Calculated properties

We ran r2SCAN+U and HSE06 on Cs2Ni(SO4)2·6H2O (P21/c) and found that its optical dielectric constant is 2.26, its ionic part of the relative permittivity is 2.69, its optical index n is 1.50, its birefringence is 0.009, its normal-incidence reflectivity from ε∞ is 0.041 and its electronic polarizability αe is 25.3 Å³ per formula unit. In experiments on it, the refractive index is 1.5137 (single crystal, at 656 nm, greatest principal value) and the size of the birefringence is 0.0075 (monoclinic Tutton's salt, single crystal, at 589 nm).